(110) chalcopyrite silver gallium selenide surface (I-42d); the study of adsorption in HSE06 (starting from r2SCAN+rVV10's structures); O adsorption energy (HSE06): 2.16 eV; S adsorption energy (HSE06): 0.84 eV; HSE06 adsorption energy difference ΔE_O* − ΔE_S*: 1.32 eV
(100) rock salt strontium telluride surface (Fm-3m); the study of adsorption in HSE06 (starting from r2SCAN+rVV10's structures); O adsorption energy (HSE06): 1.50 eV; S adsorption energy (HSE06): 0.46 eV; HSE06 adsorption energy difference ΔE_O* − ΔE_S*: 1.04 eV
(20-1) monoclinic magnesium sesquicarbide surface (C2/m); the study of adsorption in HSE06 (starting from r2SCAN's structures); O adsorption energy (HSE06): 0.25 eV; S adsorption energy (HSE06): -0.70 eV; HSE06 adsorption energy difference ΔE_O* − ΔE_S*: 0.95 eV
(0001) hexagonal Mo₂Ga₂C surface (P6₃/mmc); the study of adsorption in HSE06 (starting from r2SCAN's structures); O adsorption energy (HSE06): -0.43 eV; C adsorption energy (HSE06): 1.92 eV; HSE06 adsorption energy difference ΔE_C* − ΔE_O*: 2.35 eV
(110) tetragonal Ag₂HgGeTe₄ surface (I-4); the study of adsorption in HSE06 (starting from r2SCAN+rVV10's structures); O adsorption energy (HSE06): 1.75 eV; S adsorption energy (HSE06): 0.60 eV; HSE06 adsorption energy difference ΔE_O* − ΔE_S*: 1.15 eV
In7AlP8 (F-43m), (110) surface; the study of adsorption in HSE06 (starting from r2SCAN+rVV10's structures); O adsorption energy (HSE06): 0.13 eV; S adsorption energy (HSE06): 0.07 eV; HSE06 adsorption energy difference ΔE_O* − ΔE_S*: 0.06 eV
(31-1) monoclinic Y₂Hf₂N₃ surface (C2/m); the study of adsorption in HSE06 (starting from r2SCAN's structures); O adsorption energy (HSE06): -2.69 eV
(010) orthorhombic Pd₂Hg₂Al surface (Cmmm); the study of adsorption in HSE06 (starting from r2SCAN's structures); O adsorption energy (HSE06): 2.47 eV